Calculated properties

* NaLiTlBi (P4/nmm), (100) surface: r²SCAN surface energy σ 0.36 J/m²
* AgGaGeSiP4(101) surface (I-4): r²SCAN (remark: may be polar) surface energy σ 0.84 J/m²
* calcium neodymium telluride (CaNd3Te4) (R-3m), (01-18) facet: r²SCAN surface energy σ 0.42 J/m²
* barium yttrium gallium oxide (Ba2YGaO5) (P21/c), (001) facet: r²SCAN surface energy σ 0.93 J/m²
* rhodium zinc silicide (Rh8ZnSi3) (Pm), (210) facet: r²SCAN surface energy σ 1.95 J/m²
* BeSi2CN2(101) surface (I-4m2): r2SCAN+rVV10 (remark: may be polar) surface energy σ 3.40 J/m²
* Fe3CoSi4 (P1), (1-20) surface: r²SCAN surface energy σ 2.14 J/m²
* KSrBi (Pnma), (101) surface: r2SCAN+rVV10 surface energy σ 0.46 J/m²
* aluminum chloride (AlCl3) (I4132), (310) facet: r²SCAN surface energy σ 0.09 J/m²
* Sc-Co-Rh compound Sc8Co7Rh (Pm-3m), (211) facet: r²SCAN surface energy σ 2.13 J/m²
* barium palladium germanide (BaPd2Ge2) (I4/mmm), (001) facet: GGA-PBEsol surface energy σ 0.82 J/m²
* SnPo(01-12) surface (R3m): r2SCAN+rVV10 surface energy σ 0.33 J/m²